First-principles data

Compound & Case & Functional & Remark & Most stable defect charge state with the Fermi energy at the valence-band maximum of InP [e] & Stable charge state for the Fermi level at the InP conduction band minimum [e] \\
\hline
V_O defect in the vicinity of the interface between HfO2 and the In-terminated (001) surface of InP & 1.2 Å into the amorphous HfO2 from interface 1, the upper cation-terminated (001) face of InP against HfO2, at a site bonded to 2 Hf + 1 In & HISS & one site in one model; shallow levels aren't counted; a nearby site is lower; a lower state of another sort isn't counted; a lower structure may be missing & 2 & 0.00 \\
a P vacancy near the interface of Al2O3 on In-terminated InP(001) & 7.9 Å into the InP from interface 2, the lower cation-terminated (001) face of InP against Al2O3, at a site bonded to 4 In & HSE & one site in one model; shallow levels aren't counted & 3 & -1 \\